Computed values

formula	theory	remark	result
orthorhombic Bi2S3 (100) with a CuAu-type NbIr (110) overlayer	r²SCAN+rVV10	-	minimum interfacial distance 2.32 Å; potential step due to the interface dipole 0.0280 eV
P63/m PrBr3(10-10) on F-43m GaAs(110), fit 3	r²SCAN+rVV10 with HSE06 band edges	4f levels left out	valence band lineup (PrBr3 measured from GaAs) -2.59 eV; conduction band lineup (PrBr3 measured from GaAs) 0.409 eV
Fm-3m Ag(111) on Cmce BaSiN2(010)	r²SCAN+rVV10	this method failed a lab check: work of separation	ideal work of separation (W_sep) 0.680 J m⁻²
cubic SrTiO3 (110) on tetragonal CdZnTe2 (100) [zincblende (110)]	r²SCAN+rVV10 with HSE06 band edges	-	valence band lineup (SrTiO3 measured from CdZnTe2) -2.38 eV; conduction band lineup (SrTiO3 measured from CdZnTe2) -0.575 eV